Calculations on monoclinic sodium azide (at 1.5 GPa) with GLLB-SC yield a harmonic average of the effective mass of holes over crystal directions of 2.618 m_0. Calculations on B1 Ga2 P3 [No. 156] (at 1.5 GPa) with GGA-PBEsol yield a theoretical band gap of 0.80 eV. With GFN1-xTB (tight binding), we obtain for zirconium titanium nitride (ZrTi4N5) [No. 87] (+2% biaxial strain in the (001) plane) a V/N of 9.6 Å3/atom. With r2SCAN+rVV10, we obtain for PbAs2S2Te2 [R-3m] a V/N of 25.8 Å3/atom. Calculations on cubic perovskite strontium zirconate (at 2.5 GPa) with LAK (remark: doubtful) yield a harmonic average of the effective mass of holes over crystal directions of 1.293 m_0. With HSE06@PBE, we obtain for indium aluminum arsenide (In2Al3As5) [No. 5] (+2% biaxial strain in the (001) plane, other dimensions held) a theoretical E_g^dir of 1.124 eV. Calculations on Al3 B1 N6 Sc2 [No. 8] with DFT-LDA yield an electron effective mass m* of 1.28 m_0. Calculations on S3 Ta1 Te1 Ti1 [No. 156] with GGA-PBE yield a D(E) averaged from about 0.2 eV below to about 0.2 eV above E_F of 0.728 states/eV per atom.